SevenNet-0 (machine-learned potential) run on monoclinic BaSr3Cd2Sb4 (space group #8) (remark: doubtful: it relaxed to a cell whose proportions differ from the given one's by over 8%) finished: shear modulus (Hill average) = 9.71 GPa, Young's modulus (Hill average) = 25.81 GPa, highest zone-centre vibration of the computed cell = 127.2 cm⁻¹, energy of mixing from Ba2CdSb2 and Sr2CdSb2 in the Cmc21 structure = 5.586 meV/atom, Poisson's ratio (Hill average) = 0.329, longitudinal speed of sound in a polycrystal = 2.741 km/s
HSE06+D3 run on orthorhombic sulfur (S) (space group #67) finished: longest distance from S to its first shell of neighbours = 1.861 Å
r2SCAN+D3(BJ) run on rhombohedral Sr2CuZn (space group #160) finished: density of states within about 0.2 eV of the Fermi level = 0.662 states/eV per atom, mean Fermi velocity = 5.117 10⁵ m/s, shear modulus (Hill average) = 9.41 GPa, Young's modulus (Hill average) = 25.01 GPa, elastic constant C11 = 48.84 GPa, elastic constant C12 = 25.24 GPa
PBEsol run on tetragonal RuCo2NiSi8 (space group #123), (001) biaxial strain, ε = +3% (remark: doubtful) finished: energy relative to the unstrained cell = 8.441 meV/atom
MS2 run on TiIr (space group Cmmm), +1.5% biaxial strain in the (001) plane finished: density of states within about 0.2 eV of the Fermi level = 0.654 states/eV per atom, mean Fermi velocity = 3.524 10⁵ m/s
r2SCAN run on rhombohedral NiAuAg2 (space group #160) finished: lattice constant a = 2.846 Å, lattice constant c = 27.10 Å, density = 12.35 g/cm³, mean distance to the nearest neighbour = 2.704 Å
r2SCAN run on rhombohedral RbK2LaCl6 (space group #146) finished: theoretical band gap = 5.3 eV
EAM (force field) run on WPt2 (space group Immm), +2% biaxial strain in the (001) plane finished: lowest optical phonon at the zone centre (negative if imaginary) = 45.29 cm⁻¹
PBEsol+DMFT run on cubic TiCrNiAl (space group #216) finished: largest lasting moment of a d shell in the paramagnet = 2.276 μB, largest instantaneous moment of a d shell = 2.834 μB
HSE06 run on 21R-silicon carbide, uniaxial strain ε = +3.6% along [1-100] finished: theoretical smallest direct gap = 3.814 eV [observed: unstrained SiC (cubic, F-43m): smallest direct gap = 6.0 eV (300 K)]
PBEsol run on rhombohedral ordered ZrAs0.5P0.5 (space group #160) finished: density = 6.341 g/cm³, mean distance to the nearest neighbour = 2.615 Å, lattice constant a = 3.683 Å, mean distance from the Zr site to its 6 nearest neighbours = 2.669 Å
optB88-vdW run on HfMn2Pt9 (space group P-3m1) (remark: doubtful: it includes the strain energy of another functional's geometry) finished: energy of formation = -0.6 eV per atom
PBEsol run on Ga3NAs2 (space group Imm2) finished: density of states within about 0.4 eV of the Fermi level = 0.046 states/eV per atom
HSE06 run on rhombohedral ordered InAs0.8Sb0.2 (space group #160), uniaxial strain ε = +1.5% along [11-20] finished: volume = 30 Å³ per atom
PBEsol run on monoclinic Na2CdSnSTe3 (space group #8) finished: mean distance from the Cd site to its first shell of neighbours = 2.561 Å
PET-OMAD-S (machine-learned potential) run on orthorhombic Ca2ScSe3 (space group #71) finished: shear modulus (Hill average) = 36.98 GPa, Young's modulus (Hill average) = 91.79 GPa, Poisson's ratio (Hill average) = 0.241, longitudinal speed of sound in a polycrystal = 4.977 km/s, transverse speed of sound in a polycrystal = 2.907 km/s, elastic Debye temperature = 338.0 K